Simulation summary

| compound | system | theory | kinetic energy of Cl along the surface normal at t = 65.68 fs [eV] | kinetic energy of Cl along the surface normal at t = 77.68 fs [eV] | kinetic energy of Cl along the surface normal at t = 89.68 fs [eV] | kinetic energy of Cl along the surface normal at t = 101.68 fs [eV] |
|---|---|---|---|---|---|---|
| aminated monoclinic HfO2(001), with 3.8 bridging NH2 and 3.8 bridging OH per nm², then modified (added HCl: 1.9 per nm²) | recoil ejection of Cl from the surface, PKA: Cl with 2 Cl–Hf bonds to the surface, depth from topmost atom: 0.96 Å, E_PKA = 6.975 eV, direction: outward normal, cell: 1.06 nm², temperature: 0 K, one trajectory | r2SCAN molecular dynamics | 3.89 | 3.51 | 3.17 | 2.89 |